According to revPBE+D3(BJ), monoclinic GaInO3 has a calculated smallest direct gap of 1.836 eV. Measurements on GaInO3 (C2/m) find a band gap of 3.3 eV (β-Ga2O3 type, approximate).

According to PET-OMat-S (machine-learned potential), WGeO4 (Pnna) has a volume of 14 Å³ per atom.